Calculated properties

## rock-salt SnTe (Fm-3m)
GGA-PBEsol results
longitudinal speed of sound in a polycrystal: 3.670 km/s
transverse speed of sound in a polycrystal: 2.171 km/s
elastic Debye temperature: 227.6 K
experiment: longitudinal speed of sound 3250 m/s (ultrasonic pulse echo), transverse speed of sound 1838 m/s, Debye temperature 175 K (cubic NaCl, calorimetric, three-dimensional Debye fit, 50 K to room temperature)